Compound & Space group & System & Theory & Remark & Result \\
\hline
rhombohedral Al4GaAs5 & No. 160 & - & PET-OMat-S (machine-learned potential) & without LO-TO splitting & top zone-centre optical mode 375 cm-1 \\
hexagonal Mo3Nb2HfN6 & No. 187 & P-6m2 configuration, 17% heteroatomic pairs & PET-OMAD-S (machine-learned potential) & - & G_Hill 147.3 GPa; polycrystalline Young's modulus (Hill) 380.8 GPa; highest Γ-point phonon frequency of the simulation cell 645.1 cm-1; ΔE relative to the P3m1 configuration 0.103 meV per atom; ν (Hill average) 0.292; polycrystalline longitudinal sound velocity 7.106 km/s \\
monoclinic AlNiCo & No. 8 & +1% equibiaxial strain in (001) & PET-OMat-S (machine-learned potential) & - & strain energy 1.713 meV per atom; average in-plane normal stress (+ tensile, − compressive) 2.301 GPa \\
monoclinic AlGa2As3 & No. 9 & - & GFN1-xTB (tight binding) & - & G_Hill 27.98 GPa; polycrystalline Young's modulus (Hill) 72.54 GPa; highest Γ-point phonon frequency of the simulation cell 327.4 cm-1; ΔE relative to the Imm2 configuration -0.087 meV per atom \\
PbCaTi2O6 & P4/mmm & at 4.5 GPa & DFT-PBEsol & - & relative volume change -2.233 % \\
orthorhombic GeSi2N4 & No. 74 & -2.4% equibiaxial strain in (001) & MACE-MPA-0 (machine-learned potential) & - & strain energy 19.84 meV per atom; average in-plane normal stress (+ tensile, − compressive) -15.27 GPa \\
rhombohedral AuLaO2 & No. 166 & pressurized to 10 GPa & DFT-PBE & - & computed bandgap 2.46 eV \\
Bi2Sb2S3Se3 & R3m & +1.5% uniaxial strain along [1-100], other dimensions held & r2SCAN+D3(BJ) & doubtful & harmonic average of the effective mass of holes over crystal directions 0.414 m_e \\